- Bi5Se8 (F-43m), (001) surface, 11.9 Å film: HSE06 near-Fermi-level density of states (DOS, window half-width ≈ 0.2 eV) 0.352 states/eV per atom